Simulation summary

SrLa4ON4 (space group I4) by DFT-HSE06 → net magnetic moment μ 0.00 μB per atom
HgO (space group P6<sub>3</sub>mc, #186) by DFT-r2SCAN → ρ 10.32 g cm⁻³, energy relative to the most stable decomposition products 177 meV atom⁻¹, atomization energy per atom 1.88 eV/atom, DOS(E<sub>F</sub>) 0.05 per eV per atom [measured: HgO (Pnma): cohesive energy 400 kJ/mol, or 2.07 eV per atom (heats of formation); HgO (red, orthorhombic, Pnma): density 11.1 g/cm³ (298 K)]
Zr<sub>5</sub>Si<sub>2</sub>Bi (space group I4/mcm, #140) by DFT-r2SCAN → second-largest principal plasma energy ħω_p as a fraction of the largest 0.88, flat-surface solar absorptance 49 %, visible light transmittance of a film 200 nm thick 0.00 %, negative of the ratio of the real to the imaginary part of the permittivity at 555 nm 0.00, reflectance at 555 nm 46 %, ΔR between polarizations at 555 nm 2 points
GaLiGe (space group P6<sub>3</sub>mc, #186) by Meep, on r²SCAN → extinction ratio of the wire-grid polariser at a wavelength of 365 nm 42.4 dB, wire-grid transmission for the passed polarisation at 365 nm 65 %
murdochite-type Ni6MnO8 (space group Fm-3m) by DFT-r2SCAN (remark: the magnetic order is undecided) → net magnetic moment μ 0.20 μB per atom
Ga<sub>4</sub>Sr<sub>3</sub>O<sub>9</sub> (space group P-1, #2) by derived from AMSET without the carriers' screening of phonons (r²SCAN's bands fitted to HSE06's, with spin-orbit coupling), and from the phonons' Boltzmann equation (r²SCAN) → figure of merit zT at 900 K and optimal electron doping, with κ<sub>l</sub> scaled from its 300 K value 0.1701
GaSr<sub>2</sub>GeP (space group P2<sub>1</sub>/m, #11) by AMSET without the carriers' screening of phonons (r²SCAN's bands fitted to HSE06's, with spin-orbit coupling) → relative contribution of polar optical phonons to hole scattering in the pure crystal at 600 K 96 %, best-to-worst-axis S²σ ratio at 600 K from AMSET, at the hole concentration that maximises the best-axis S²σ 26.3, AMSET best-axis power factor S²σ at optimal hole doping at 600 K 27.1 μW/(cm K²), σ (p = 10¹⁹ cm⁻³, 600 K, AMSET) 110 S/cm, hole drift mobility μ computed using AMSET at a carrier density of 10¹⁹ cm⁻³ and 600 K 68 cm2/V·s
RhGeAs (space group P2<sub>1</sub>/c, #14) by r²SCAN+rVV10 → volume 16.7 Å³/atom
Rb5AuI4 (space group I4/mmm), temperature: 300, bands: hse06, carriers: holes, doping: 19 by phonons at Γ and the response to a field (r²SCAN+rVV10) → ε<sub>static</sub> as supplied to AMSET 5.0, effective polar phonon energy 12 meV
PdFeNi<sub>2</sub>O<sub>6</sub> (space group R3, #146) by r²SCAN+U (remark: without scattering by electrons or spins; metallic, and in good metals electrons carry most of the heat; the lattice part leaves out scattering by electrons, so may be too high) → BTE-calculated LTC along the a axis at 300 K using r2SCAN+U 15.10 W/m-K, lattice contribution to the thermal conductivity along b at 300 K (Peierls–Boltzmann equation, r2SCAN with a Hubbard U correction) 15.10 W/m-K, κ<sub>L</sub> along c at 300 K (r2SCAN+U, phonon BTE) 15.21 W/m-K, largest principal value of the r2SCAN+U BTE lattice thermal conductivity tensor at 300 K 15.21 W/m-K, average κ<sub>L</sub> at 300 K without isotope scattering (r2SCAN+U, phonon BTE) 15.33 W/m-K
monoclinic BiSrO<sub>3</sub> by DFT-HSE06 → computed direct gap E<sub>g</sub>^dir 2.26 eV, ρ 7.45 g cm⁻³, energy relative to the most stable decomposition products 11 meV atom⁻¹
CdMg<sub>5</sub>S<sub>6</sub> (space group C2/m, #12) by Boltzmann equation in r²SCAN → ratio of κ<sub>L</sub> in the most conductive direction to that in the least conductive at 300 K (Boltzmann transport, r²SCAN) 1.14, lowest directional κ<sub>L</sub> at 300 K (r2SCAN, phonon BTE) 4.18 W/m-K, average phonon linewidth-to-frequency ratio at 300 K from the Boltzmann transport equation with r2SCAN 2.39 %, direction-averaged lattice contribution to the thermal conductivity at 300 K from Boltzmann transport theory at the r2SCAN level 4.42 W/m-K, average lattice thermal conductivity at 300 K for a grain size of 20 nm (r2SCAN) 2.46 W/m-K